According to r2SCAN+rVV10, Cu2SnI4 (C2/m) has a band centre from the valence band top (filled shells, I 5p) of -2.99 eV.
At the r²SCAN level, Sr2Pd3AgGe4 (P-4m2) shows a states at the Fermi level per eV per atom of its element (Sr 4d) of 0.43, a states at the Fermi level per eV per atom of its element (Pd 4d) of 0.28, a states at the Fermi level per eV per atom of its element (Ag 4d) of 0.11, a states at the Fermi level per eV per atom of its element (Ge 4s) of 0.055 and a states at the Fermi level per eV per atom of its element (Ge 4p) of 0.56.
According to r2SCAN + spin-orbit coupling, Ba3Ge2P4 (C2/c) has a valence spin splitting of 0.00 meV, a valence spin splitting coefficient α of 0.00 eV Å, a conduction spin splitting of 0.00 meV and a conduction spin splitting coefficient α of 0.00 eV Å.
According to r2SCAN+rVV10, Rb<sub>3</sub>Tl<sub>3</sub>ZnCl<sub>8</sub> (R-3m) has an energy above hull of 88 meV/atom, a cohesive energy of 3.09 eV/atom, a density of 3.99 g/cm³ and a formation energy with spin-orbit coupling of -1.601 eV/atom.
At the r²SCAN level, Li<sub>2</sub>Ti<sub>3</sub>S<sub>6</sub> (C2/m) shows a volume of 17.5 Å³ per atom.
According to r²SCAN, Sc5Zn2Bi (I4/mcm) has a nearest neighbours (Sc–Zn) of 2.81 Å and a nearest neighbours (Sc–Bi) of 3.04 Å.
According to r²SCAN, HfZnGe<sub>2</sub> (P4/nmm) has a resistivity times mean free path along worst axis of 87.8 ×10⁻¹⁶ Ω m².
At the r2SCAN+rVV10 level, AgUCl<sub>6</sub> (C2/m) shows a mean Bader charge (Ag) of 0.67 e, a mean Bader charge (U) of 2.49 e and a mean Bader charge (Cl) of -0.53 e.
According to r²SCAN, Y<sub>2</sub>TiSnO<sub>7</sub> (Imma) has a field gradient Vzz (Ti) of 4.49 ×10²¹ V/m², a field gradient's asymmetry (Ti) of 0.15, a quadrupole coupling size (Ti) of 26.8 MHz, a highest NQR line (Ti) of 5.73 MHz, a field gradient Vzz (Sn) of 9.50 ×10²¹ V/m² and a field gradient's asymmetry (Sn) of 0.08.
At the r²SCAN level, PrMgNi<sub>4</sub>H<sub>4</sub> (Pmn2<sub>1</sub>) shows a bulk modulus of 117 GPa.
At the r2SCAN+rVV10 level, C15H13N3O5 (P-1) shows a hole mass (at 14° from b) of 8.8 m_e, a hole mass (at 25° from [101]) of 13 m_e and a hole mass (at 19° from [10−1]) of 36 m_e.
According to r²SCAN, MgNiRhZn (F-43m) has an absorption of a small sphere in water (400 to 700 nm) of 21 μm²/μm³ and an absorption of a small sphere in water (700 to 1350 nm) of 5.6 μm²/μm³.